Computed values

With DFT-PBEsol, we obtain for Ni2GeSi [Pmn21] (+2.4% uniaxial strain along [001], other dimensions held) a calculated bandgap of 0.00 eV.
With r2SCAN+rVV10, we obtain for MoVP2I2 [P-6m2, #187] a volume of 24.6 Å³/atom.
With PET-OMat-S (machine-learned potential), we obtain for rutile GeO2 [P4_2/mnm, #136] (+2.25% biaxial strain in (001), no Poisson relaxation) an E_strain of 10.65 meV/atom and an avg. in-plane stress (+ = tension) of 7.173 GPa.
With DFT (LDA), we obtain for a sheet of NbSe2 (+1.5% biaxial strain in its plane) (remark: without LO-TO splitting) a maximum zone-center phonon frequency (no LO-TO splitting) of 286 cm⁻¹.